DFT results

orthorhombic Mn2ZrGeC in #63 was studied in DFT-r2SCAN, where its magnetization M equals 0.00 μB/atom.
Within DFT-r2SCAN, tetragonal intermetallic YZr2Ir3 in #123 is found to have a magnetization M of 0.00 μB/atom.